DFT results

According to PBEsol+DMFT, Sr2FeAuP2 (P-6m2) (remark: not the ground state) has a calculated band gap of 0.0 eV.
According to evGW@r2SCAN, CsRbSn2F6 (Pm) (in the CsRbGe2F6 lattice) has a calculated band gap of 4.8 eV.
According to BLYP, Al4BAs3Sb2 (R3m) has a calculated band gap of 0.0 eV.
According to optB86b-vdW, Nb10SnPb (C2/m) has a calculated band gap of 0.0 eV.